First-principles data

B3LYP-D4/C-PCM with no outer waters gives aqueous [TaF5(H2O)2] (capped octahedral, singlet) a shortest bond length from Ta to F of 1.920 Å, a longest bond length from Ta to F of 1.946 Å, a shortest bond length from Ta to water of 2.252 Å and a longest bond length from Ta to water of 2.257 Å. B3LYP-D4/C-PCM with no outer waters predicts that [TaOF3(OH)(H2O)]- in aqueous media (distorted octahedral, singlet) has a shortest bond length from Ta to F of 1.967 Å, a longest bond length from Ta to F of 1.983 Å, a bond length from Ta to oxo of 1.771 Å, a bond length from Ta to hydroxide of 1.974 Å and a bond length from Ta to water of 2.440 Å.